DFT results

| Formula | Space group | Case | Theory | Result |
|---|---|---|---|---|
| orthorhombic Mg3PAs | No. 67 | under uniaxial strain of +2.4% in the [001] direction | DFT (PBEsol) | longest Mg bond length in the first coordination shell 2.692 Å; mean transverse strain ε_trans -0.550 % |
| orthorhombic WMg | No. 65 | - | DFT (PBEsol) | longest Mg bond length in the first coordination shell 3.344 Å |
| orthorhombic CdMg3N2I2 | No. 35 | under uniaxial strain of +0.8% in the [010] direction | DFT (PBEsol) | longest Mg bond length in the first coordination shell 2.052 Å; mean transverse strain ε_trans -0.203 % |
| monoclinic Ta2ZrMgO8 | No. 8 | (001) biaxial strain, ε = +3% | DFT (PBE) | longest Mg bond length in the first coordination shell 2.209 Å; strain component in the direction normal to (001) -1.591 % |
| monoclinic ordered Mg0.75Zn0.25O | No. 12 | (001) biaxial strain, ε = +0.5% | DFT (PBE) | longest Mg bond length in the first coordination shell 2.143 Å; strain component in the direction normal to (001) -0.335 % |
| monoclinic Zn4CdMgO6 | No. 10 | (001) biaxial strain, ε = +1.6% | DFT (r2SCAN) | longest Mg bond length in the first coordination shell 2.176 Å |
| orthorhombic MnMgF4 | No. 65 | under uniaxial strain of +3% in the [010] direction | DFT (PBE) | longest Mg bond length in the first coordination shell 2.062 Å; mean transverse strain ε_trans -0.428 % |
| monoclinic Zn2MgTe3 | No. 8 | under uniaxial strain of +2% in the [100] direction | DFT (r2SCAN) | longest Mg bond length in the first coordination shell 2.809 Å; mean transverse strain ε_trans -0.610 % |
| monoclinic MgCaH4 | No. 11 | (010) biaxial strain, ε = -1.5% | DFT (PBE) | longest Mg bond length in the first coordination shell 2.147 Å; strain component in the direction normal to (010) 0.908 % |
| orthorhombic ZrHfMgSrO6 | No. 25 | at a pressure of 8 GPa | DFT (PBEsol) | longest Mg bond length in the first coordination shell 2.075 Å; change in cell volume -5.178 % |
| orthorhombic ordered Mg0.5Zn0.5O | No. 26 | under uniaxial strain of +3% in the [100] direction | DFT (r2SCAN) | longest Mg bond length in the first coordination shell 1.983 Å; mean transverse strain ε_trans -1.157 % |
| MgCd2SnO4 | Amm2 | - | r2SCAN+D3(BJ) | longest Mg bond length in the first coordination shell 2.038 Å |
| orthorhombic ZnCuMg | No. 74 | (001) biaxial strain, ε = -1.6% | DFT (PBEsol) | longest Mg bond length in the first coordination shell 3.066 Å; strain component in the direction normal to (001) 1.185 % |
| monoclinic Mg2GeSiN4 | No. 7 | at a pressure of 5 GPa | DFT (PBEsol) | longest Mg bond length in the first coordination shell 2.088 Å; change in cell volume -2.806 % |
| monoclinic Zn2MgO3 | No. 8 | (001) biaxial strain, ε = -2% | DFT (PBE) | longest Mg bond length in the first coordination shell 1.990 Å; strain component in the direction normal to (001) 1.877 % |
| MgCdZnO3 | P21 | +1.5% biaxial strain in the (001) plane | DFT (r2SCAN) | longest Mg bond length in the first coordination shell 1.994 Å; strain component in the direction normal to (001) -2.883 % |
| monoclinic AlMo4Mg | No. 12 | (001) biaxial strain, ε = +1.2% | DFT (r2SCAN) | longest Mg bond length in the first coordination shell 3.296 Å; strain component in the direction normal to (001) -1.130 % |
| monoclinic MgNaBO3 | No. 15 | under uniaxial strain of -0.5% in the [100] direction | DFT (PBE) | longest Mg bond length in the first coordination shell 2.137 Å; mean transverse strain ε_trans 0.072 % |
| monoclinic SnMg2GeN4 | No. 7 | under uniaxial strain of -1% in the [001] direction | DFT (PBEsol) | longest Mg bond length in the first coordination shell 2.110 Å; mean transverse strain ε_trans 0.287 % |
| orthorhombic ordered Mg0.25Cd0.75S | No. 38 | under uniaxial strain of -1.5% in the [001] direction | DFT (PBE) | longest Mg bond length in the first coordination shell 2.488 Å; mean transverse strain ε_trans 0.619 % |
| monoclinic magnesium metavanadate | No. 12 | under uniaxial strain of -1.6% in the [100] direction | DFT (PBEsol) | longest Mg bond length in the first coordination shell 2.190 Å; mean transverse strain ε_trans 0.041 % |
| MgPb2S2Se | Imm2 | -1.5% biaxial strain in the (001) plane | DFT (PBEsol) | longest Mg bond length in the first coordination shell 2.895 Å; strain component in the direction normal to (001) 1.097 % |
| forsterite (Mg2SiO4) | Pnma | - | DFT (PBEsol) | longest Mg bond length in the first coordination shell 2.207 Å |
| orthorhombic Bi4Mn2MgCa | No. 25 | at a pressure of 2 GPa | DFT (PBEsol) | longest Mg bond length in the first coordination shell 3.370 Å; change in cell volume -4.367 % |